Calculated properties

| crystal | case | theory | remark | Mo 3d5/2 binding energy (referenced to the Fermi level, calibrated to one measured line) [eV] | binding energy offset of the molybdenum 3d5/2 photoemission peak from the substrate's own peak [eV] |
|---|---|---|---|---|---|
| (110) surface of molybdenum with a 2×1 superstructure of oxygen in threefold hollows at half-monolayer coverage | surface Mo atom (bonded to O, H and 10 Mo; 1.2 Å below the adsorbate-free surface's top heavy atom) beside reacted Ta(NMe2)5 (split into C8H24N4Ta (on Mo and O) and C2H6N (on Mo)), surface coverage 0.89 nm⁻² | RPBE ΔSCF on r²SCAN+rVV10 geometries | its lab check passed, but had no case like this; other products may be lower | 227.87 | -0.03 |